{"formula": "hexagonal Y-Cu-Zn-Al compound Y3CuZn2Al3", "sg": "P-62m", "xc": "MS0", "density of electronic states g(E) within roughly 0.2 eV on either side of the Fermi level [states/eV per atom]": 0.478}
{"formula": "hexagonal magnesium platinum zinc germanide Mg3PtZn3Ge2", "sg": "P-62m", "xc": "r2SCAN", "density of electronic states g(E) within roughly 0.2 eV on either side of the Fermi level [states/eV per atom]": 0.263}
{"formula": "tetragonal Sr-Pt-Zn-Al compound SrPtZnAl2", "sg": "I4mm", "xc": "vdW-DF-C09", "density of electronic states g(E) within roughly 0.2 eV on either side of the Fermi level [states/eV per atom]": 0.520}
{"formula": "orthorhombic Ta-V-Ga compound TaVGa", "sg": "Imma", "case": "(100) plane strained biaxially by -0.5%", "xc": "HSE12s", "density of electronic states g(E) within roughly 0.2 eV on either side of the Fermi level [states/eV per atom]": 0.505, "strain energy Es [meV atom⁻¹]": 0.935, "⟨σ∥⟩ (tension positive) [GPa]": -2.036}
{"formula": "hexagonal La-Au-Sn compound LaAu4Sn", "sg": "P6/mmm", "xc": "r2SCAN", "density of electronic states g(E) within roughly 0.2 eV on either side of the Fermi level [states/eV per atom]": 0.466}
{"formula": "CuPt3", "sg": "P4/mmm", "xc": "PBEsol+SOC", "remark": "doubtful", "density of electronic states g(E) within roughly 0.2 eV on either side of the Fermi level [states/eV per atom]": 1.295, "average vF [10⁵ m/s]": 3.137}
{"formula": "Sr2FeCuO6", "sg": "R-3", "xc": "PBEsol", "density of electronic states g(E) within roughly 0.2 eV on either side of the Fermi level [states/eV per atom]": 0.464, "spin polarization P close to the Fermi level [%]": -32.75, "max. atomic spin moment ms [μ_B]": 2.330}
{"formula": "orthorhombic Ta-Pd compound TaPd2", "sg": "Immm", "case": "(100) plane strained biaxially by -2.25%", "xc": "vdW-DF-cx", "density of electronic states g(E) within roughly 0.2 eV on either side of the Fermi level [states/eV per atom]": 0.573, "average vF [10⁵ m/s]": 4.909, "strain energy Es [meV atom⁻¹]": 16.35, "⟨σ∥⟩ (tension positive) [GPa]": -7.058}
{"formula": "MnP-type PtGe", "case": "(100) biaxial strain, ε∥ = +1.5%, ε⊥ = 0", "xc": "PBEsol", "density of electronic states g(E) within roughly 0.2 eV on either side of the Fermi level [states/eV per atom]": 0.271, "strain energy Es [meV atom⁻¹]": 7.794, "⟨σ∥⟩ (tension positive) [GPa]": 4.897}
{"formula": "TiCoSi", "sg": "P63mc", "xc": "HSEsol", "density of electronic states g(E) within roughly 0.2 eV on either side of the Fermi level [states/eV per atom]": 0.506}
{"formula": "ScTiCu4SiAl", "sg": "P4/mmm", "xc": "r2SCAN", "density of electronic states g(E) within roughly 0.2 eV on either side of the Fermi level [states/eV per atom]": 0.331}
{"formula": "rhombohedral Sn2Hg3Se2Te3", "sg": "R3m", "xc": "HSE06", "density of electronic states g(E) within roughly 0.2 eV on either side of the Fermi level [states/eV per atom]": 0.226}